First-principles data

| crystal | symmetry | system | method | remark | result |
|---|---|---|---|---|---|
| GaN | - | tantalum in an interstitial position (Ta_i), in its lowest form at each charge | r2SCAN meta-GGA | the same atoms are lower as another defect; not checked against measurements | trace of the relaxation volume tensor for q = +3, E_F at the VBM 24.0 Å^3; ΔV_rel (q = +3, E_F = E_C) 41.1 Å^3; strain derivative of the defect formation energy, dE_f/dε, for biaxial tension in the (001) plane, q = +3, E_F at the VBM -554 meV/%; strain derivative of the defect formation energy for uniaxial stress along [100] (tensile strain positive), charge state +3, E_F at the VBM, minimum over defect orientations -187 meV/%; strain coefficient of the formation energy (tension positive) for uniaxial loading along [100] with free lateral relaxation, most positive over orientations, charge +3, Fermi level at E_V -187 meV/% |
| one Co atom on free-standing pristine monolayer 1T-ZrS2 | - | - | rev-vdW-DF2 on r2SCAN+rVV10 geometries | not checked against measurements; assumes that the spin changes freely | out-of-plane migration barrier through the layer from the landing site 1.81 eV |
| amorphous Si3N4 with 4.3×10¹⁴ cm⁻² NH2 and 4.3×10¹⁴ cm⁻² NH | - | HfCl4 adsorbed on a full inhibitor layer of butyltrihydroxysilane (bound by Si(nBu)(OH)3 + NH2* → SiC4H11O3* + NH3; 3.4 per nm²), less one molecule per cell,, 1.16 nm² cell | r2SCAN+rVV10 | one patch of a glass that a learned potential made; the reference layer relaxed to a lower form; the slab has a lower form | shortest Cl–H distance between the molecule and an inhibitor (Cl in the molecule, H in the inhibitor) 2.21 angstrom; shortest Hf–O distance between the molecule and an inhibitor (Hf in the molecule, O in the inhibitor) 2.30 angstrom; nearest-neighbour distance from the molecule's Hf to surface N 2.36 angstrom; height of the precursor Hf atom above the topmost heavy atom of the undisturbed layer -3.8 angstrom; Bader net charge of the adsorbate -0.10 e |
| amorphous SiO2 with a surface OH density of 4.1 nm⁻² | - | band of the umbrella of CH3 bonded to Si (mixed with the rock of CH3 bonded to N; 2 modes per cell) at the reacting site before the step O-H* + O-SiMe2(NMe2)* → (O)2SiMe2* + HNMe2 (earlier: SiMe2(NMe2)2 binds at O-H and loses NMe2 as HNMe2), 1.5 nm² cell | rev-vdW-DF2 | not checked against measurements; one small patch, and a learned potential made the glass | per-cell infrared absorption intensity for light polarized normal to the surface 21 km/mol |
| amorphous multicomponent oxide with In, Ga and Zn cations in a mole ratio of 3:1:2 | - | O atom (of a hydroxyl; neighbours Zn at 1.94 Å (which has 4 O), Zn at 2.11 Å (4 O), In at 2.30 Å (6 O); H at 0.975 Å; 0.98 Å from the defect) at interstitial H (charge +1; as a hydroxyl; nearest metals Zn at 2.3 Å, Zn at 2.5 Å, Zn at 2.5 Å, In at 2.6 Å and In at 2.7 Å), 1 eV broadening, energy scale calibrated to ZnO's measured peak | LAK with a full core hole on r2SCAN geometries | such values missed their lab check; a learned potential made the glass | O K-edge absorption onset at a cross section of 0.25 Mb 533.91 eV; center of gravity of the O K-edge absorption from 528 to 548 eV 539.19 eV; O K-edge XAS peak position (1st of 2 peaks) 536.0 eV; O K-edge absorption peak energy (2nd of 2 peaks) 539.3 eV |
| gaseous GaOI | - | name: iodooxogallium | ωB97M-V without VV10//ωB97X-D3(BJ) | - | total dipole moment 4.73 D |
| gas-phase ligand exchange WH2Cp2 + AlCl3 → WHCp2Cl + AlHCl2 | - | - | ωB97M-V//ωB97X-D3(BJ) | not checked against measurements | enthalpy of reaction at 298 K 78.3 kJ/mol; molar Gibbs energy change on reaction at 100 °C and a pressure of 1 bar 75.1 kJ/mol; molar Gibbs energy change on reaction at 200 °C and a pressure of 1 bar 74.2 kJ/mol; molar Gibbs energy change on reaction at 300 °C and a pressure of 1 bar 73.4 kJ/mol; molar Gibbs energy change on reaction at 400 °C and a pressure of 1 bar 72.5 kJ/mol |
| Mo | Im-3m | chlorine in an interstitial position (Cl_i), most stable site, Cl taken from Cl2 gas | PBEsol on rescaled r2SCAN geometries | not checked against measurements | solution energy E_sol excluding zero-point energy 5.78 eV; impurity solution energy after r2SCAN zero-point correction 5.84 eV |
| single Cl-for-O substitution in an amorphous oxide with cation composition In:Ga:Zn = 2:2:1 | - | at an O site originally bonded to Ga at 1.93 Å, In at 2.09 Å, Zn at 2.15 Å, In at 2.15 Å, Fermi level at the conduction band minimum, against ½Cl2 and ½O2 | HSE06 hybrid DFT | a learned potential made the glass; not checked against measurements; one site in one model | charged-state formation energy (q = +1) 2.62 eV |
| otherwise H-covered Si(001) with a (2×1) reconstruction | - | reaction GeH4(g) → GeH3* + H* (dissociative adsorption) at the two atoms of one dimer (bare Si and bare Si), 2.36 nm² cell | rev-vdW-DF2//r2SCAN+rVV10 | not checked against measurements | binding energy before reaction (negative if bound) -0.32 eV; E_rxn (product vs. separated reactants) -2.29 eV |
| interstitial O in amorphous InGaZnO4 | - | at a site where it rests at charge 0 as a peroxide ion, with O bonded to Ga at 1.91 Å, In at 2.63 Å, and O bonded to In at 2.17 Å, In at 2.24 Å, Fermi level at the conduction band minimum, against ½O2 | HSE06 (relaxed in HSE06) | a learned potential made the glass; not checked against measurements, and a related check on crystals missed; one site in one model; includes a lasting rearrangement of the glass; a lower form of another sort isn't counted | charged-state formation energy (q = -1) 0.25 eV |
| gaseous Mn(CO)⁺ | - | cation of: carbonylmanganese | ωB97M-V//ωB97X-D3(BJ) | - | multiplicity of the most stable spin state 7 |
| gas-phase dissociative electron attachment e⁻ + Mo(CO)(CNMe) → Mo(CNMe)⁻ + CO | - | CNMe: methyl isocyanide | r2SCAN-D4//ωB97X-D3(BJ) | not checked against measurements; a ground state's spin is unsure | 0 K thermochemical limit for the reaction 1.09 eV |
| CNb | Fm-3m | migration of the copper interstitial | RPBE on r2SCAN geometries | not checked against measurements; the ideal crystal is unstable in this method | activation energy for migration in three dimensions 2.26 eV; dissolution energy of Cu at the rate-limiting saddle point (reference: bulk copper) 7.79 eV |
| α-Al2O3 | R-3c | Ir on Al's site, net spin 0 μB at charge 0 and 1 μB at charge -1 | HSE06 + one-dimensional multiphonon theory | the carrier changes its orbital on the way; from an extrapolated curve; such values missed their lab check badly, and real capture can be far faster | electron trapping cross-section at 300 K, direct multiphonon mechanism, trap charge 0 before capture 6e-15 cm²; electron trapping cross-section at 150 K, direct multiphonon mechanism, trap charge 0 before capture 9e-15 cm²; electron trapping cross-section at 450 K, direct multiphonon mechanism, trap charge 0 before capture 4.5e-15 cm²; direct multiphonon rate coefficient for electron capture at T = 300 K into the defect with initial charge q = 0 1.1e-07 cm³/s; thermal activation energy of σ_n near 300 K, electron capture at q = 0 -0.02 eV |
| dissociative (e,2e) ionization of gas-phase GeF(OH)2 to OH⁺ and neutral GeF(OH) | - | - | r2SCAN-D4//ωB97X-D3(BJ) | not checked against measurements | 0 K thermochemical limit for the reaction 15.09 eV |
| gas-phase dissociative electron attachment e⁻ + MoMeCl → MoCl⁻ + CH3 | - | - | ωB97M-V//ωB97X-D3(BJ) | not checked against measurements; a ground state's spin is unsure | 0 K thermochemical limit for the reaction 1.20 eV |
| gaseous WCl5(OH) | - | - | PBE0-D3(BJ) | - | permanent dipole moment 1.90 D; E(HOMO) -8.92 eV; theoretical ε_LUMO − ε_HOMO 3.94 eV; ZPE 52.9 kJ/mol; S° at T = 298 K 439 J/(mol K); wavenumber of the strongest IR-active mode in the harmonic approximation 583 cm⁻¹ |
| [TiO2Cl(OH)]2- in aqueous media | - | tetrahedral, singlet | B3LYP-D4/C-PCM with 12 explicit outer waters | - | average first-shell Ti–Cl distance 2.348 angstrom; mean bond length ⟨Ti–O_oxo⟩ 1.744 angstrom; average Ti–OH bond length 1.875 angstrom; number of solute–outer water hydrogen bonds with the solute as donor 1; number of solute–outer water hydrogen bonds with the solute as acceptor 7 |
| isolated slab of 6 cation layers cleaved from bulk rutile GeO2 (P42/mnm) along the (101) plane | - | 2×1 cell, with 2 H2O taken up on each face per 46 Å² cell | PBEsol on r2SCAN+rVV10 geometries | not checked against measurements; sensitive to the arrangement of H | absolute electrostatic potential energy difference between the vacuum regions on either side of the slab 0.00 eV |
| gas-phase reaction Pb(OtBu)2 → Pb(OH)(OtBu) + Me2C=CH2 | - | - | ωB97M-V//PBE0-D3(BJ) | not checked against measurements | one-step enthalpy of the transition state relative to the reactants at 298 K 243.2 kJ/mol; Δ‡G (one step, 298 K, 1 bar) 241 kJ/mol; Δ‡G (one step, 500 K, 1 bar) 239 kJ/mol; Δ‡G (one step, 700 K, 1 bar) 238 kJ/mol |
| cubic BAs | F-43m | Al on B's site, neutral | DFT (PBEsol) | - | separation between the aluminum atom and each of its 4 nearest arsenic atoms 2.30 angstrom; k_stretch(Al–As) for the 4 nearest As atoms 12.1 eV/Å² |
| Si2W | I4/mmm | Pt impurity, rich limits set by the pure elements or spontaneous vacancies, ignoring other compounds | r2SCAN meta-GGA | not checked against measurements; may not be converged with the cell's size; this route is in doubt | equilibrium interstitial diffusion activation energy Q in the W-rich limit, measured from its lowest-energy site 6.40 eV; equilibrium interstitial diffusion activation energy Q in the Si-rich limit, measured from its lowest-energy site 6.78 eV |
| A15 Nb3Te | - | r2SCAN structure | PBEsol + Boltzmann transport with a constant mean free path | the same calculation in r2SCAN missed its lab check | Hall carrier density at 295 K from the absolute value of the average Hall coefficient 2.32 ×10²² cm⁻³; Hall mobility at 295 K normalized to a 1 nm mean free path 2.16 cm²/(V s) |
| fluorinated anatase TiO2(101), with 5.2 terminal F and 5.2 bridging F per nm² | - | band of the Ti-F stretch of F bonded to Ti (one mode per cell), 1.2 nm² cell | rev-vdW-DF2 | - | d_avg of the bonds involved in the stretching mode 1.755 angstrom |
| V_O near the interface of m-HfO2 (001) over amorphous SiO2 | - | 0.6 Å into the amorphous SiO2 from interface 1, total charge 0, reaction: the O vacancy + H2 → 2 H on its cations | r2SCAN+rVV10 | one path at one site in one model; not checked against measurements | total-energy change from initial to final state -1.47 eV |
| gaseous FeOF | - | name: fluorooxoiron | ωB97X-D3(BJ) | a ground state's spin is unsure | zero point energy (ZPE) 0.100 eV |
| Si-O bond-breaking reaction between the SiON model cluster Si(NHSiH3)(OSiH3)(OH)-OSiH3 and water in aqueous solution | - | 3 further explicit waters, in pure water, associative path | ωB97M-V/SMD//B3LYP-D4 | this method missed its lab check | complexation free energy at 25 °C (reactant complex minus separated reactants) 13.1 kJ/mol; ΔG(INT1, adduct) at 25 °C relative to separated reactants 45.9 kJ/mol; ΔG of the second intermediate vs. separated reactants (adduct, 25 °C) 82.7 kJ/mol; ΔG(INT3, adduct) vs. separated reactants at 25 °C 73.0 kJ/mol; Gibbs free energy of the product complex relative to the separated reactants at 25 °C 28.6 kJ/mol |
| amorphous multicomponent oxide with In, Ga and Zn cations in a mole ratio of 1:3:2 | - | In atom (with a share of the trapped electrons; neighbours O at 2.08, 2.15, 2.24 and 2.64 Å; nearest metal Ga at 2.57 Å; 3.81 Å from the defect) at interstitial H (charge -1; as a hydroxyl; nearest metals Zn at 2.4 Å, Zn at 2.5 Å, Zn at 2.8 Å, In at 2.9 Å and Ga at 2.9 Å) | LAK on r2SCAN geometries | such values missed their lab check, which had only other elements; a learned potential made the glass; metals trap two of the electrons, and in HSE06 such forms are almost never as stable as charge +1 | ¹¹⁵In C_Q -474 MHz; asymmetry η_Q of the quadrupole coupling tensor 0.30 |
| Ru | P63/mmc | (10-10) surface plane, 16.4 Å slab, relaxed in the 1×1 cell, cut between atomic planes 1.56 Å apart, for the Ru atom 0.68 Å below the outermost atom | r2SCAN meta-GGA | r2SCAN probably overstates the clean faces' magnetism | outward relaxation relative to the bulk-terminated position 0.00 angstrom; in-plane shift Δr_∥ from the bulk lattice site 0.00 angstrom; Bader charge -0.04 e; d_min(Ru-Ru) 2.613 angstrom; atomic magnetic moment 0.00 Bohr magnetons |
| tetragonal (P42/nmc) Hf0.5Zr0.5O2 doped with 18.8 at.% Ge (cation basis) | - | stress-free, one quasi-random Hf13Zr13Ge6O64 cell | DFT (PBEsol) | the same calculation in r2SCAN+rVV10 missed its lab check; the tetragonal cell is distorted, and is tetragonal only on average | mean static relative permittivity at constant strain 29.5; lowest eigenvalue of the clamped static dielectric tensor 18.0; intermediate principal value of the clamped static dielectric tensor 29.2; maximum principal value of the clamped static dielectric tensor (constant strain) 41.4 |
| Mn impurity at a Σ19 [1-10](331) symmetric tilt GB in fcc Cu | - | one solute atom per 1.11 nm² | r2SCAN meta-GGA | this method missed its lab check | segregation energy at the preferred site with respect to the substitutional position in bulk Cu (negative = exothermic) -0.22 eV |